AgAl(CO3)(OH)2 (space group Imma, no. 74)
functional: derived from HSE06, and from the study of self-trapping (r²SCAN+rVV10, with the carrier's self-interaction removed), with any spin-orbit correction
calculated conduction band minimum relative to the small hole polaron level, with any spin-orbit correction to E_g: 2.08 eV

Al2GeMgNa4O8 (space group Pc, no. 7)
functional: derived from HSE06, and from the study of self-trapping (r²SCAN, with the carrier's self-interaction removed), with any spin-orbit correction
calculated conduction band minimum relative to the small hole polaron level, with any spin-orbit correction to E_g: 2.79 eV